Simulation summary

Cu4Pd12S7 [I-43m], (110) surface | RPBE | DFT-RPBE adsorption energy E_ad of molecularly adsorbed H2 -0.40 eV
MoRe2As7 [I4/mmm], (112) surface | RPBE | DFT-RPBE adsorption energy E_ad of molecularly adsorbed H2 -0.25 eV
MoNi20Zn2B6 [Fm-3m], (111) facet | RPBE | DFT-RPBE adsorption energy E_ad of molecularly adsorbed H2 -0.37 eV
CoRhGe2 [Pmn21], (101) surface | RPBE | DFT-RPBE adsorption energy E_ad of molecularly adsorbed H2 -0.17 eV
marcasite-type RuSb2, (101) facet | RPBE | DFT-RPBE adsorption energy E_ad of molecularly adsorbed H2 -0.40 eV
Mo2CoAs3 [P21/m], (001) surface | RPBE | DFT-RPBE adsorption energy E_ad of molecularly adsorbed H2 -0.24 eV